compound	symmetry	system	theory	Bader charge of the Ru atom in charge state +2 [e]	Bader charge of the Ru atom in charge state +1 [e]	Bader charge of the Ru atom in charge state -2 [e]
BiSbTe3	P2/m, monoclinic	interstitial ruthenium, ordered alloy	r²SCAN+rVV10	0.05	0.01	-0.37